Simulation summary

Formula  Space group  System  Theory  Remark  Result
β-gallia  C2/m  gallium vacancy complexed with a hydrogen interstitial, global-minimum configuration found for each charge state  HSE  the supercell may bias an open shell's anisotropy; not checked against measurements  variation in defect formation energy with Fermi level at the top of the valence band, charge state -1, isotropic volume change of -1.5% -52 meV; variation in defect formation energy with Fermi level at the top of the valence band, charge state -1, isotropic volume change of +1.5% 36 meV; formation energy at -2% (001) biaxial strain relative to the unstrained crystal, charge state -1, Fermi level at the valence band maximum -312 meV; formation energy at +2% (001) biaxial strain relative to the unstrained crystal, charge state -1, Fermi level at the valence band maximum 188 meV; formation energy relative to the unstrained crystal at -1% strain under [100] uniaxial stress, charge -1, Fermi energy at the valence band edge -1 meV; formation energy relative to the unstrained crystal at +1% strain under [100] uniaxial stress, charge -1, Fermi energy at the valence band edge 0 meV
diamond cubic silicon  Fd-3m  substitutional selenium atom, global-minimum configuration found for each charge state  HSE  -  variation in defect formation energy with Fermi level at the top of the valence band, charge state +1, isotropic volume change of -1.5% 48 meV; variation in defect formation energy with Fermi level at the top of the valence band, charge state +1, isotropic volume change of +1.5% -49 meV; formation energy at -2% (001) biaxial strain relative to the unstrained crystal, charge state +1, Fermi level at the valence band maximum 146 meV; formation energy at +2% (001) biaxial strain relative to the unstrained crystal, charge state +1, Fermi level at the valence band maximum 59 meV; formation energy relative to the unstrained crystal at -1% strain under [110] uniaxial stress, charge +1, Fermi energy at the valence band edge 86 meV; formation energy relative to the unstrained crystal at +1% strain under [110] uniaxial stress, charge +1, Fermi energy at the valence band edge 12 meV
wurtzite beryllia  P6_3mc  beryllium–oxygen divacancy, global-minimum configuration found for each charge state  HSE  not checked against measurements  variation in defect formation energy with Fermi level at the top of the valence band, charge state -2, isotropic volume change of -1.5% 43 meV; variation in defect formation energy with Fermi level at the top of the valence band, charge state -2, isotropic volume change of +1.5% -56 meV; formation energy at -2% (001) biaxial strain relative to the unstrained crystal, charge state -2, Fermi level at the valence band maximum -16 meV; formation energy at +2% (001) biaxial strain relative to the unstrained crystal, charge state -2, Fermi level at the valence band maximum -341 meV; ΔE_form (-1% strain, uniaxial stress ∥ [100], q = -2, E_F at VBM, most stable orientation) 16 meV; ΔE_form (+1% strain, uniaxial stress ∥ [100], q = -2, E_F at VBM, most stable orientation) -61 meV
wurtzite ZnO  P63mc  C on O's site, in its lowest form at each charge  HSE  not checked against measurements  variation in defect formation energy with Fermi level at the top of the valence band, charge state -1, isotropic volume change of -1.5% 39 meV; variation in defect formation energy with Fermi level at the top of the valence band, charge state -1, isotropic volume change of +1.5% -42 meV; formation energy at -2% (001) biaxial strain relative to the unstrained crystal, charge state -1, Fermi level at the valence band maximum -5 meV; formation energy at +2% (001) biaxial strain relative to the unstrained crystal, charge state -1, Fermi level at the valence band maximum -80 meV; ΔE_form (-1% strain, uniaxial stress ∥ [100], q = -1, E_F at VBM, most stable orientation) -27 meV; ΔE_form (+1% strain, uniaxial stress ∥ [100], q = -1, E_F at VBM, most stable orientation) -44 meV